| crystal | space group | lab value | theory | remark | result |
|---|---|---|---|---|---|
| Pm-3m K3OI(100) on R-3c Al2O3(11-23) | - | - | r2SCAN+rVV10 | - | work of separation 2.02 J/m²; shortest distance across 1.74 Å; interface dipole -2.63 eV |
| trigonal CaMg2As2 (0001) on a hexagonal CdSe (0001)A substrate | - | - | r2SCAN+rVV10 | - | work of separation 1.09 J/m²; shortest distance across 2.65 Å; interface dipole -0.834 eV |
| cubic Li2S (111) on a rhombohedral Al2O3 (0001) substrate | - | - | r2SCAN+rVV10 | - | work of separation 1.48 J/m²; shortest distance across 1.89 Å; interface dipole -0.653 eV |
| Fd-3m PrMg2(111) on Fd-3m YPt2(111) | - | - | r2SCAN+rVV10 | - | work of separation 3.10 J/m²; shortest distance across 2.63 Å; contact potential -1.10 eV |
| Al0.375Ga0.625Sb/GaSb on GaSb(001) | - | - | HSE06+SOC | - | electron barrier from the first layer into the second -0.305 eV; hole barrier from the first layer into the second -0.164 eV; theoretical first layer's gap 1.06 eV; theoretical second layer's gap 0.589 eV |
| rutile RuO2 (110) on a cubic SrTiO3 (100) substrate, fit 2 | - | - | r2SCAN+rVV10 | this method failed a lab check: work of separation | work of separation 1.60 J/m² |
| Ni3FeSe4 | P-3m1 | - | r²SCAN | - | volume 16.5 Å³ per atom |
| Ir on GaAs(110) | - | - | r²SCAN | - | interface energy 1.02 J/m² |
| monolayer Mo0.25W0.75Se2 stacked on monolayer WSe2 | - | - | r2SCAN+rVV10 with HSE06 band edges | this method failed a lab check: barrier for holes | hole barrier from the lower sheet into the upper 0.0899 eV |
| α-Ga (111) on a rhombohedral LaCuO2 (11-20) substrate | - | - | r2SCAN+rVV10 | this method failed a lab check: work of separation | work of separation 0.943 J/m² |
| Fm-3m TiN(100) on P63/mmc MnTe(10-10) | - | - | r2SCAN+rVV10 with HSE06 band edges | this method failed a lab check: a barrier's change between two metals on one substrate | electron barrier 0.227 eV; hole barrier 0.838 eV |
| monolayer GaSe stacked on monolayer WS2 | - | - | r2SCAN+rVV10 | - | binding energy 14.8 meV/Å²; spacing 3.50 Å; interface dipole -0.0508 eV |
| fcc Ag (111) on a monoclinic ScTaO4 (110) substrate, fit 2 | - | - | r2SCAN+rVV10 | this method failed a lab check: work of separation | work of separation 0.590 J/m² |
| RuAl (110) coating on TiC (001) | - | - | r2SCAN+rVV10 | - | work of separation 3.36 J/m²; work of adhesion (at most twice the metal's surface energy) 3.36 J/m²; contact angle 76.0 degrees; spacing 1.65 Å |
| L12 VIr3 (100) on a cubic HfC (100) substrate | - | - | r2SCAN+rVV10 | - | work of separation 3.72 J/m²; shortest distance across 2.08 Å; contact potential 1.31 eV |
| wurtzite-derived Mg2N3P | - | - | r2SCAN+rVV10 | - | work of adhesion to Ag(111) by r2SCAN+rVV10 1.15 J/m² |
| rhombohedral RbDyO2 (0001) on a tetragonal GeO2 (100) substrate, fit 2 | - | - | r2SCAN+rVV10 | - | work of separation 0.514 J/m²; shortest distance across 3.00 Å; interface dipole -4.22 eV |
| bcc Na (110) on a rhombohedral CuAlO2 (01-12) substrate | - | - | r2SCAN+rVV10 | - | shortest distance across 2.29 Å; interface dipole -0.104 eV |
| Im-3m Cr(100) on Fm-3m LaTe(100) | - | - | r2SCAN+rVV10 | - | work of separation 1.48 J/m²; shortest distance across 2.86 Å; contact potential 1.04 eV |
| Pmn21 Ag3PS4(100) on P-3m1 SrMg2Bi2(10-11) | - | - | r2SCAN+rVV10 | - | work of separation 0.709 J/m²; shortest distance across 2.56 Å; interface dipole 0.487 eV |
| Ibam Ba2ZnBi2(110) on R3m InSe(0001) | - | - | r2SCAN+rVV10 with HSE06 band edges | - | valence offset (film less substrate) 1.96 eV; conduction offset (film less substrate) 0.869 eV |
| Ni (111) coating on anatase-structured TiO2 (101) | - | Ni on TiO2 (rutile): Schottky barrier for electrons = 1.1 eV (film, 298 K, effective barrier, thermally grown oxide on Ti, current-voltage) | r2SCAN+rVV10 with HSE06 band edges | - | electron barrier 0.203 eV |
| cubic BaZrO3 (100)/hexagonal MoTe2 (0001) interface | - | - | r2SCAN+rVV10 with HSE06 band edges | - | valence offset (film less substrate) -1.41 eV; conduction offset (film less substrate) 2.06 eV |
| orthorhombic PtO2 (010) on a hexagonal WSe2 (0001) substrate | - | - | r2SCAN+rVV10 | - | work of separation 0.429 J/m²; shortest distance across 2.81 Å; interface dipole 2.17 eV |
| monolayer GeS on ZrSiTe | - | - | r2SCAN+rVV10 | - | unrelaxed work of separation 0.301 J/m²; spacing 3.36 Å; work function of the contact 4.91 eV; change of vacuum level on adding the sheet -0.00233 eV |
| a-Ti0.9Ga0.1O1.95 on top of GaN | - | - | r²SCAN | a learned potential made the glass | insulator density 3.49 g/cm³; insulator's optical permittivity 4.62 |
| CsCl-type TbZn (110) on a trirutile Bi2MgO6 (110) substrate | - | - | r2SCAN+rVV10 | this method failed a lab check: work of separation | work of separation 6.48 J/m² |
| CdCu2In2Se5(011) surface | C222_1 | - | r²SCAN | - | ionization potential 5.16 eV |
| monoclinic Bi2In4S9 (101) on a monoclinic As2Te3 (100) substrate | - | - | r2SCAN+rVV10 | - | work of separation 0.400 J/m²; shortest distance across 3.32 Å; interface dipole -0.100 eV |
| tetragonal GeO2 (110)/orthorhombic CsS (011) interface | - | - | r2SCAN+rVV10 with HSE06 band edges | - | valence offset (film less substrate) -3.51 eV; conduction offset (film less substrate) -2.46 eV |
| trigonal SrZn2P2 (0001) on a paraelectric BaAl2O4 (0001) substrate | - | - | r2SCAN+rVV10 | - | work of separation 1.00 J/m²; shortest distance across 2.05 Å; interface dipole 0.807 eV |
| Zn3Rh/a-ZrO2 stack | - | - | r2SCAN with HSE06 band edges | a learned potential made the glass; doubtful | hole barrier 3.97 eV |